According to r2SCAN meta-GGA, VMoSi4 (Cmmm) has an average volume per atom of 13 Å^3/atom.

According to PET-MAD-S 1.6 (machine-learned potential), Zn2PH (P-6m2) (at 4 GPa) has an average volume per atom of 15 Å^3/atom.

According to DFT (PBE), Ba$_2$N (R$\bar{3}$m) (under 2 GPa pressure) has a near-Fermi-level density of states (DOS, window half-width ≈ 0.2 eV) of 0.665 states/eV per atom, an average electron speed at the Fermi level of 2.770 10⁵ m/s, an intraband plasma frequency ω$_p$ (isotropic average) of 2.242 eV, a Drude plasma frequency for light polarized in the basal plane of 2.601 eV, a Drude plasma energy ħω_p along the c axis of 1.244 eV and a direction-averaged ρλ of 28.65 10⁻¹⁶ Ω m².

According to rev-vdW-DF2, CrSe$_2$ (P$\bar{3}$m1) (ε$_{biax}$ = -1.5% in the (0001) plane) has an ε$_⊥$ (normal to the (0001) plane) of 1.610 %.

According to PBE+U, MnCuCsF$_5$ (Imma) has an E$_f$ of -2.6 eV per atom.

At the LAK level, Ta$_2$NbTi$_2$C$_5$ (R3m) (ε_[0001] = -1%, uniaxial) shows a near-Fermi-level density of states (DOS, window half-width ≈ 0.2 eV) of 0.283 states/eV per atom.

According to DFT (PBEsol), rhombohedral AlBiO$_3$ (R3c) (ε$_{biax}$ = -3% in the (0001) plane) has a CBM effective mass of 0.36 m_e.

At the r2SCAN meta-GGA level, CrTaP$_8$ (C2) shows a near-Fermi-level density of states (DOS, window half-width ≈ 0.2 eV) of 0.240 states/eV per atom.

At the DFT-LDA level, ordered Ta$_{0.5}$Nb$_{0.5}$C (P$\bar{6}$) ((0001) in-plane biaxial strain of +3%, no out-of-plane cell relaxation) shows a calculated band gap of 0.0 eV.

At the PET-MAD-S 1.6 (machine-learned potential) level, BeCaS$_4$ (P2$_1$/c) shows an average volume per atom of 19 Å^3/atom.

According to DFT (PBEsol), In$_2$Zn$_3$Si$_3$N$_8$ (Pm) (-1.5% strain along the [100] axis, no transverse cell relaxation) has a CBM effective mass of 0.23 m_e.

At the DFT (PBEsol) level, Ge2ZrTiO6 (P4/mmm) (remark: doubtful) shows a hole conductivity effective mass (directional harmonic mean) of 1.575 m_e.